With DFT-PBEsol, we obtain for Sn3Pb3Ge6Si8 [Pm] (remark: doubtful: it includes the strain energy of another functional's geometry) an enthalpy of mixing ΔH<sub>mix</sub> from the Cm end members Sn<sub>3</sub>Ge<sub>3</sub>Si<sub>4</sub> and Pb<sub>3</sub>Ge<sub>3</sub>Si<sub>4</sub> of 1.452 meV/atom.
Calculations on monoclinic Pb<sub>5</sub>SnGe<sub>6</sub>Si<sub>8</sub> [Pm] with hybrid DFT (HSE06) (remark: doubtful: it includes the strain energy of another functional's geometry) yield an enthalpy of mixing ΔH<sub>mix</sub> from the Cm end members Sn<sub>3</sub>Ge<sub>3</sub>Si<sub>4</sub> and Pb<sub>3</sub>Ge<sub>3</sub>Si<sub>4</sub> of 0.406 meV/atom.